Task: estimate the DFT-HSE06 result for a (100) slab of TiRhPtZn in I-4m2 (t_film = 4.0 Å).
Answer: computed VBM–CBM gap 0.00 eV

Task: estimate the GW (G0W0 from PBEsol) result for Mg2HgS3 in Fdd2.
Answer: computed VBM–CBM gap 2.74 eV

Task: estimate the N12 result for the (11-20) surface of MgPbS2 in R-3m (9.7 Å film).
Answer: computed VBM–CBM gap 0.87 eV

Task: estimate the DFT-HSE06 result for a (10-10) slab of Mg2Ir3Sb in P-3m1 (t_film = 7.7 Å).
Answer: computed VBM–CBM gap 0.00 eV

Q: What does DFT-HSE06 give for a (010) slab of K2HSBr in P21/m (t_film = 14.4 Å)?
A: The computed VBM–CBM gap is 4.10 eV.

Q: What does DFT (LDA) give for the (100) surface of In2Te in Cmcm (6.5 Å film)?
A: The computed VBM–CBM gap is 0.00 eV.

Q: What does GW (G0W0 from PBEsol) give for Al3B3N3SbP2 in P31m?
A: The computed VBM–CBM gap is 1.42 eV.

Task: estimate the DFT-r2SCAN result for Mg2ZnBN3 in I4/mmm.
Answer: computed VBM–CBM gap 0.18 eV